Computed values

When Cd3HgZn2Te6 (space group P3m1) is calculated with r²SCAN, the formation energy from the elements is -0.48 eV/atom.
When ZnMgGe2P4 (space group I-4, No. 82) is calculated with PBEsol, the formation energy from the elements is -0.24 eV/atom.
When MoTiN (space group P4/nmm, No. 129) is calculated with optB86b-vdW, the formation energy from the elements is -1.20 eV/atom.
We ran HSE06 on ordered ZnSe0.25Te0.75 (space group P3m1, No. 156) and found that its formation energy from the elements is -0.66 eV/atom.
When AuCdSr2 (space group Amm2, No. 38) is calculated with WC, the formation energy from the elements is -0.55 eV/atom.
We ran HSE06+D3(BJ) on GaAgP2Se5S (space group P1, No. 1) and found that its formation energy from the elements is -0.31 eV/atom.
When AlScYAg (space group F-43m, No. 216) is calculated with HSE06, the formation energy from the elements is -0.41 eV/atom.
When Cd4S2SeTe (space group I-42m, No. 121) is calculated with AM05 (remark: doubtful: it includes the strain energy of another functional's geometry), the formation energy from the elements is -0.51 eV/atom.
We ran PBEsol on Pt2Ge (space group I4/mmm, No. 139) and found that its formation energy from the elements is -0.40 eV/atom.
We ran r²SCAN on YLuH4 (space group P4/nmm) (2 + 2 superlattice) and found that its formation energy from the elements is -0.78 eV/atom.
We ran PBEsol on ZnTi4C2Sb (space group P-6m2, No. 187) and found that its formation energy from the elements is -0.68 eV/atom.
We ran r2SCAN+D4 on Ba5AsP7 (space group Cm, No. 8) (remark: doubtful: it includes the strain energy of another functional's geometry) and found that its formation energy from the elements is -1.01 eV/atom.
When ZnLiZr2Sc8 (space group I4/mmm, No. 139) is calculated with MS-PBEl (remark: doubtful: it includes the strain energy of another functional's geometry), the formation energy from the elements is -0.02 eV/atom.
When MnNiO2 (space group Cmmm) is calculated with optB88-vdW (remark: doubtful: it includes the strain energy of another functional's geometry), the formation energy from the elements is -1.18 eV/atom.
We ran MACE-MPA-0 (machine-learned potential) on Al2GaInO6 (space group R3m, No. 160) and found that its formation energy from the elements is -2.40 eV/atom.
We ran r²SCAN on Sc4Y3LaSb4 (space group I4mm, No. 107) and found that its formation energy from the elements is -1.01 eV/atom.